Calculated properties

Crystal  System  Method  Remark  Result
reaction W(CH3NCH2)(N(CH3)2)* → W(N(CH3)2)* + CH3NCH2* on Si-terminated tetragonal WSi2(112)  -  optB88-vdW//rev-vdW-DF2  the same calculation in rev-vdW-DF2 missed its lab check; a much lower path may exist; an earlier saddle may be higher  activation barrier from the adsorbed reactant 1.16 eV
the aqueous equilibrium [TiO(H2O)5]²⁺ + C4H6O6 ⇌ [TiO(C4H6O6)(H2O)4]²⁺ + H2O  ligand, in any protonation state: L-tartrate  PBE0-D3(BJ)/SMD//B3LYP-D4 with no outer waters  not checked against measurements, and ωB97M-V/SMD's mean absolute error on binding constants is 8.1 log units  log10 of the equilibrium constant at 25 °C -2.1
CH2CHCHCHCHCH ring adsorbed on N/Ti-terminated TiN(100)  -  rev-vdW-DF2  -  shortest bond from adsorbate C to surface Ti 2.36 Å; shortest bond from adsorbate H to surface Ti 2.14 Å; longest C-C bond length within the adsorbate 1.51 Å
CH3F* → CH3* + F* on the Al-terminated Al3Ta(110) surface  -  optB88-vdW//rev-vdW-DF2  not checked against measurements  reaction energy (each species adsorbed separately) -2.29 eV